Calculated properties

When aqueous [Co(C3H3O4)(H2O)5]²⁺ (octahedral, singlet, ligand bound by 1 carboxyl O, protonated at carboxyl O; ligand, in any protonation state: malonate) is calculated with B3LYP-D4/C-PCM with no outer waters, the maximum harmonic frequency ω$_{max}$ is 3766 cm^-1.
When the [VOF(OH)$_{3}$]²⁻ dianion in the aqueous phase (distorted square pyramidal, doublet) is calculated with B3LYP-D4/C-PCM with no outer waters, the maximum harmonic frequency ω$_{max}$ is 3798 cm^-1.
When the [Fe(C$_{2}$H$_{7}$NO)$_{2}$(H$_{2}$O)$_{2}$]2+ cation in aqueous media (octahedral, quintet, ligand bound by 2 alcohol OH and 2 amine N, protonated at coordinated alcohol O ×2; ligand, in any protonation state: ethanolamine) is calculated with B3LYP-D4/C-PCM with no outer waters, the maximum harmonic frequency ω$_{max}$ is 3835 cm^-1.
When the [Ce(C$_{6}$H$_{12}$NO$_{4}$)(H$_{2}$O)$_{4}$]2+ cation in aqueous media (distorted dodecahedral, doublet, ligand bound by 2 alcohol OH, 1 amine N and 1 carboxyl O, protonated at coordinated alcohol O ×2; ligand, in any protonation state: bicinate) is calculated with B3LYP-D4/C-PCM with no outer waters, the maximum harmonic frequency ω$_{max}$ is 3838 cm^-1.
When [Sc(C$_{5}$H$_{7}$O$_{2}$)(OH)(H$_{2}$O)$_{3}$]+ in water (octahedral, singlet, ligand bound by 2 carbonyl O; ligand, in any protonation state: acetylacetonate) is calculated with B3LYP-D4/C-PCM with no outer waters, the maximum harmonic frequency ω$_{max}$ is 3846 cm^-1.
We ran B3LYP-D4/C-PCM with no outer waters on the aqueous species CeF2(OH)(H2O)5⁺ (dodecahedral, singlet) and found that its maximum harmonic frequency ω$_{max}$ is 3839 cm^-1.
When [Rh(NH$_{3}$)$_{4}$(H$_{2}$O)$_{2}$]³⁺ in aqueous solution (singlet state, octahedral geometry) is calculated with B3LYP-D4/C-PCM with no outer waters, the maximum harmonic frequency ω$_{max}$ is 3789 cm^-1.
When the [Hf(C$_{6}$H$_{4}$NO$_{2}$)(OH)(H$_{2}$O)$_{5}$]2+ cation in aqueous media (dodecahedral, singlet, ligand bound by 1 carboxyl O and 1 ring N; ligand, in any protonation state: picolinate) is calculated with B3LYP-D4/C-PCM with no outer waters, the maximum harmonic frequency ω$_{max}$ is 3834 cm^-1.